clean Ru(0001) surface, band of the antisymmetric deformation of CH3 bonded to Si (mixed with the antisymmetric deformation of CH3 bonded to Ru and Si; 2 modes per cell) at the reacting site after the step SiHMe3 → SiMe3* + H*, 1.0 nm² cell
functional: DFT-PBEsol
remark: not checked against measurements; the product may have lower forms
IR intensity per cell with the field normal to the surface: 0.1 km/mol

amorphous In-Ga-Zn oxide (In:Ga:Zn = 1:4:1), In atom (bonded to 5 O; 2.31 Å from the defect) at an O vacancy (charge +2; the missing O was bonded to 2 In and 1 Ga; nearest metals In at 2.3 Å, Ga at 2.7 Å, In at 2.8 Å, Ga at 3.1 Å and Ga at 3.3 Å)
functional: HSE06 on r²SCAN geometries
remark: such values missed their lab check, which had only other elements; a learned potential made the glass
¹¹⁵In NQCC (C_Q): -259 MHz

diamond cubic Si (space group Fd-3m), Bi on Si's site next to a vacancy of Si, charge +1, spin 1, about Cs symmetry, nucleus: Si with 4 Si at 2.36 to 2.37 Å, 3.83 Å from the atom with the most spin, mean of 2 alike
functional: DFT-HSE06
remark: the ground state is unsure; the isotropic part lacks core polarization
weakest principal silicon-29 hyperfine coupling: -8.90 MHz
intermediate-magnitude principal value of the ²⁹Si hyperfine tensor: -9.25 MHz
²⁹Si principal hyperfine coupling constant of largest magnitude: -15.5 MHz

wurtzite ZnS with Cd on 8.33% of the cation sites, stress-free, one quasi-random Zn44Cd4S48 cell
functional: DFT-r2SCAN
remark: not checked against measurements
thickness-extensional coupling factor squared, k_t²: 0.3 %

NH$_{3}$-mediated hydrolytic Ge–Ge scission of Ge(GeH$_{3}$)$_{3}$-GeH$_{3}$, a cluster model for germanium, in water, 3 further explicit waters, etchant at 1 mol/L, direct path with no adduct
functional: ωB97M-V/C-PCM//B3LYP-D4
remark: this method missed its lab check
free energy of the pre-reaction complex with respect to the isolated reactants at 25 °C: 44.8 kJ/mol
ΔG(TS1) relative to reactants at infinite separation, Ge-O forms, Ge-Ge breaks, 2 H transfers, 25 °C: 137.7 kJ/mol
Gibbs energy with respect to the infinitely separated reactants of the intermediate with the bond cleaved and a new group attached to the centre at 25 °C: 137.4 kJ/mol
Gibbs energy ΔG of transition state 2 (transfer of hydrogen) relative to the infinitely separated reactants at 25 °C: 156.4 kJ/mol
Gibbs energy ΔG of the post-reactive complex relative to the reactants at infinite separation (25 °C): 70.8 kJ/mol

2H-aluminum nitride, pair made of a Ti atom occupying an Al lattice site and a Hf atom occupying an Al lattice site (Ti$_{\mathrm{Al}}$–Hf$_{\mathrm{Al}}$), in its lowest form at each charge
functional: DD-r²SCAN
remark: its two charges lie on unlike sites or axes; not checked against measurements
ε(0/1+) − E$_{v}$: 4.66 eV
∂(ε(+1/0) − E$_{VBM}$)/∂P: 13 meV/GPa
linear pressure coefficient of E$_{CBM}$ − ε(+1/0): 31 meV/GPa

second transition state (TS2) on the pathway in which HF$_{2}$⁻ attacks InCl$_{2}$(H$_{2}$O)-OIn(OH)$_{2}$(H$_{2}$O) (a cluster representing In$_{2}$O$_{3}$) in water and breaks its In–O bond, 3 further explicit waters, etchant at 1 mol/L, a path on which the metal first binds the new group; at this point: In-F forms
functional: ωB97M-V/SMD//B3LYP-D4
Wiberg index of the scissile In–O bond to the leaving group: 0.39
charge of the central In in Knizia's intrinsic atomic orbital scheme: 1.35 e
leaving-oxygen IAO charge: -0.90 e
WBI of the forming In–F bond: 0.08

gaseous MoMeCl3, name: trichloro(methyl)molybdenum
functional: binary-encounter-Bethe (BEB) theory on G0W0 levels//ωB97X-D3(BJ)
remark: not checked against measurements
peak total electron-impact ionisation cross-section: 18.6 Å²
electron impact energy at maximum σ$_{ion}$: 70 eV

alpha-alumina, pair made of a Si atom occupying an Al lattice site and a Ge atom occupying an Al lattice site (Si$_{\mathrm{Al}}$–Ge$_{\mathrm{Al}}$), charge -2, C3 symmetry, local vibrational mode: the 2nd highest of 2
functional: HSE06 at r²SCAN's lattice
remark: its lab check passed, but had no case like this; may lie within the host's longitudinal optical band
vibrational frequency in the harmonic approximation: 914 cm^-1

a-In–Ga–Zn–O with cation ratio In:Ga:Zn = 3:2:1, O atom (bonded to 2 In, 1 Ga and 1 Zn; 3.68 Å from the defect) at interstitial H (charge +1; as a hydroxyl; nearest metals Zn at 2.4 Å, In at 2.5 Å, Zn at 2.5 Å, Ga at 2.6 Å and Zn at 2.7 Å)
functional: HSE06 on r²SCAN geometries
remark: such values missed their lab check; a learned potential made the glass; the sign means little, as η is near 1
oxygen-17 quadrupolar coupling C_Q: 2.04 MHz

SiO$_{2}$(101) (α-cristobalite, 4.9 single silanols/nm²), band of the antisymmetric Hf-Cl stretch of Cl bonded to Hf (one mode per cell) at the reacting site after the step Ge-O-H* + HfCl4 → Ge-O-HfCl3* + HCl (earlier: GeCl4 binds at O-H and loses Cl as HCl, then H2O replaces the grafted group's Cl with OH, releasing HCl (three times)), 1.6 nm² cell
functional: r²SCAN+rVV10
remark: the product may have lower forms
mean bond length ⟨r⟩ of the stretching bonds: 2.421 Å
k$_{∥}$ (Cartesian, interatomic, along the bond): 8.4 eV/Å²

R3m InGaZnO$_{4}$ with 11.1% of the In atoms replaced by La (1.4×10²¹ cm⁻³), crystal with Ga and Zn in separate layers, periodic array of neutral dopants, at the undoped r2SCAN lattice, no spin-orbit coupling
functional: TASK on r²SCAN geometries
remark: not checked against measurements
doped-to-undoped conduction band velocity ratio at the filling level for one electron per dopant, corrected for supercell band folding: 1.01
unfolded CB spectral weight at E$_{F}$ assuming 1 e⁻ per dopant: 94 %
La-derived fraction of the conduction band (CB) at the nominal Fermi level for one electron per impurity: 0.4 %
CB weight on replaced host atom (undoped, at E$_{F}$ for n = N$_{dopant}$): 2.8 %

gas-phase ion-pair formation e⁻ + W(CO)5(SMe2) → W(CO)5⁻ + Me2S⁺ + e⁻
functional: B2GP-PLYP-D3(BJ)//ωB97X-D3(BJ)
remark: not checked against measurements
thermochemical threshold E$_{th}$(0 K): 8.19 eV

amorphous In-Ga-Zn oxide (In:Ga:Zn = 2:3:1), O atom (bonded to 3 In; 3.52 Å from the defect) at an O vacancy (charge 0; the missing O was bonded to 2 In and 2 Ga; nearest metals Ga at 1.6 Å, In at 1.8 Å, In at 2.5 Å, Ga at 2.8 Å and Zn at 2.9 Å)
functional: LAK on r²SCAN geometries
remark: such values missed their lab check; a learned potential made the glass
oxygen-17 quadrupolar coupling C_Q: 5.51 MHz

H interstitial close to the Si(110)/SiO$_{2}$ interface, 4.4 Å into the amorphous SiO2 from interface 1, bonded to 1 O at charge +1, bonded to 1 Si at charge -1, Fermi level at the VBM of Si, against H2 molecules
functional: DFT-HSE06
remark: one site in one model; its rebonding leaves an atom further out short of a bond; not checked against measurements
E^f (q = -1): 1.89 eV

dissociation of adsorbed SiHI$_{3}$ into adsorbed SiHI$_{2}$ and I on the Co/Si-terminated CoSi$_{2}$(110) surface
functional: optB88-vdW//rev-vdW-DF2
remark: the same calculation in rev-vdW-DF2 missed its lab check; an earlier saddle may be higher; it probably has a faster way to split; no saddle, and the path may rise further
forward barrier on the proposed reaction coordinate, measured from the adsorbed reactant: 0.21 eV
apparent activation energy along the proposed path, relative to the reactant in the gas phase: -0.94 eV

the reaction Ti(CH3)Cl3* → Ti(CH2)Cl3* + H* on Al-terminated γ-TiAl(110) precovered with 3.7 CH3CH(CH2)CH3 per nm², 1.37 nm² cell
functional: harmonic transition-state theory on r²SCAN+rVV10//rev-vdW-DF2
remark: the same calculation in rev-vdW-DF2 missed its lab check on clean surfaces' barriers; the layer rearranges into a higher form than its reference, and a lower one may exist; the barrier may be too high, as the path starts above the reactants' lowest state; the surface itself rearranges; may include a further rebuilding of the surface; the slab's lower magnetic state isn't used; may be too fast, as any rise to the separated fragments isn't counted
log10 of the forward rate coefficient in s⁻¹ at 200 °C: 8.1
log10 of the forward rate coefficient in s⁻¹ at 300 °C: 9.0
log10 of the forward rate coefficient in s⁻¹ at 400 °C: 9.7

the reaction MoCp2Cl2* → MoCp2Cl* + Cl* on Mo(110) precovered with 5.7 CH3 per nm², 1.75 nm² cell
functional: optB88-vdW//rev-vdW-DF2
remark: the same calculation in rev-vdW-DF2 missed its lab check on clean surfaces' barriers; an adsorbed state may be short-lived
E$_{a}$ from the adsorbed reactant: 0.50 eV

iridium (Ir) (space group #225), H adatom on the (111) surface, unreconstructed, with the B step (close-packed, with a triangular microfacet), on the vicinal (332) surface with terraces 12.5 Å wide, one H per 8.1 Å of step, with H at the step, bonded to 2 Ir of the step's edge
functional: DFT-PBEsol
height relative to the unrelaxed step edge: 0.93 Å
in-plane offset Δx from the unrelaxed step edge in the step-down direction: 0.35 Å
closest H-Ir contact: 1.78 Å

monoclinic zirconia (space group #14), pair made of a N atom occupying an O lattice site and a La atom occupying a Zr lattice site (N$_{\mathrm{O}}$–La$_{\mathrm{Zr}}$), charge -1, spin 1/2, on the O site with 4 Zr at a mean 2.21 Å, about C1 symmetry, nucleus: La with 6 O at 2.24 to 2.46 Å and 1 N at 2.44 Å, part of the defect, 2.44 Å from the atom with the most spin
functional: r²SCAN on HSE06 geometries
remark: this charge is never the stable one
∫(ρ↑ − ρ↓) dV over the atom's Voronoi cell: 0.052 electrons

ZB indium phosphide, Sb atom occupying an In lattice site (Sb$_{\mathrm{In}}$), net spin 0 μB at charge +2 and 1 μB at charge +1
functional: HISS
remark: such barriers missed their lab check, and real ones can be far lower
ΔE$_{b}$ for e⁻ capture (Marcus), initial charge state +2: 0.09 eV
classical hole capture barrier at charge +1 from the configuration coordinate diagram: 0.61 eV
ΔE$_{b}$ for h⁺ capture (Marcus), initial charge state +1: 0.50 eV

wurtzite zinc oxide (space group #186), pair made of a Sn atom occupying a Zn lattice site and an Al atom occupying a Zn lattice site (Sn$_{\mathrm{Zn}}$–Al$_{\mathrm{Zn}}$), charge +1, Cs symmetry, local vibrational mode: the 2nd highest of 7
functional: PBEsol at r²SCAN's lattice
remark: its lab check passed, but had no case like this; the structure may be metastable in r2SCAN
vibrational frequency in the harmonic approximation: 694 cm^-1

Sn–O bond cleavage in Sn(OH)$_{3}$-OSn(OH)$_{3}$ (a cluster model of SnO$_{2}$) by H$_{2}$SO$_{4}$ in aqueous solution, 3 further explicit waters, etchant at 1 mol/L, its parts already together, a path on which the metal first binds the new group
functional: r²SCAN-D4/SMD//B3LYP-D4
remark: this method missed its lab check; includes the metal's uptake of water; the metal may hold too few waters; forms with a further bridge, which can be much lower, were left out
Gibbs energy ΔG of the post-reactive complex relative to the reactants at infinite separation (25 °C): -109.3 kJ/mol

rhombohedral LaAlO3 (space group R-3c), Nb on Al's site
functional: DFT-HSE06
spectral width of the emission at T = 300 K (h⁺ capture, initial q = +1): 0.72 eV

O-vacancy–H complex near the interface of non-crystalline Al$_{2}$O$_{3}$ on ZnO(11$\bar{2}$0), 0.5 Å into the amorphous Al2O3 from interface 1
functional: DFT-HSE06
remark: one site in one model
net magnetic moment (spin only) in charge state +1: 0.00 μ_B
shortest bond length of the H atom, to Al, charge state +1: 1.686 Å
q$_{IAO}$(H), charge state +1: -0.30 e

gas-phase reaction Si(OMe)3(O2CH) → Si(OMe)3 + O2CH
functional: CCSD(T)//PBE0-D3(BJ)
remark: not checked against measurements; a large T1 diagnostic; the program warned about an electronic state
bond dissociation enthalpy, ΔH_298: 542.5 kJ/mol

surface reaction CHC_ads → C2_ads + H_ads on tetragonal MoSi$_{2}$(110) terminated by both Mo and Si atoms
functional: optB88-vdW//rev-vdW-DF2
remark: the same calculation in rev-vdW-DF2 missed its lab check
E$_{a}$ from the adsorbed reactant: 1.06 eV

gallium arsenide (GaAs) (space group #216), ordered alloy formed by replacing 1 out of every 8 Ga atoms with Al, neutral Ga7AlAs8 cell of symmetry F-43m, in shear on (111) along [11-2], other stresses relaxed
functional: DFT-r2SCAN
τ$_{true}$(γ = 1.4%): 0.53 GPa
τ$_{true}$(γ = 3.5%): 1.29 GPa
τ$_{true}$(γ = 7%): 2.42 GPa
τ$_{true}$(γ = 10.5%): 3.40 GPa
τ$_{true}$(γ = 14%): 4.22 GPa
τ$_{true}$(γ = 17.5%): 4.90 GPa

monoclinic hafnium oxide, pair made of a S atom occupying an O lattice site and a Ba atom occupying a Hf lattice site (S$_{\mathrm{O}}$–Ba$_{\mathrm{Hf}}$), charge +4, at a 3-fold site of O, C1 symmetry
functional: PBEsol at r²SCAN's lattice
average S–O bond length over 3 bonds to the defect S: 1.566 Å

reaction CH3* → CH2* + H* on Ni-terminated δ-Ni2Si(100) (axes b < a < c) precovered with 7.6 CH3 per nm², 1.05 nm² cell
functional: r²SCAN+rVV10//rev-vdW-DF2
remark: the same calculation in rev-vdW-DF2 missed its lab check on clean surfaces' barriers; the layer rearranges into a higher form than its reference, and a lower one may exist; the search may have missed a lower arrangement of the layer
E$_{a}$ from the adsorbed reactant: 0.62 eV
activation barrier for the back reaction starting from separately adsorbed products: 0.36 eV
ΔE$_{TS}$ relative to the clean surface (gas-phase reference for both): 1.16 eV

Ti diffusion along the coincidence interface of Cu(111) with bcc Ta(110), matched at 14:10 surface cells, rotated by 10.2°, Ta strained by 3.1% and -2.7%
functional: RPBE
remark: the same calculation in r2SCAN missed its lab check; an idealized interface
E$_{segr}$ vs the solute in its ground-state site in bulk Cu (<0 = bound): -0.32 eV

tantalum disilicide (TaSi$_{2}$) (space group #180), N at an interstitial site (N$_{\mathrm{i}}$), most stable site, N next to 2 Si and 1 Ta, N taken from NH3 with release of H2
functional: DFT-r2SCAN
remark: not checked against measurements
E$_{sol}$ (no ZPE): 2.76 eV
E$_{sol}$ (with ZPE): 2.36 eV